Simulation summary

Within PBEsol, cubic Co3Ni [Pm-3m, No. 221] is found to have a density of states within about 0.4 eV of the Fermi level of 1.065 states/eV per atom, a spin polarisation near the Fermi level of -62.88 % and a largest spin moment on one atom of 1.685 μB.
Within HSE06, WTe2O8 [P-3m1] is found to have a density of states within about 0.4 eV of the Fermi level of 0.184 states/eV per atom.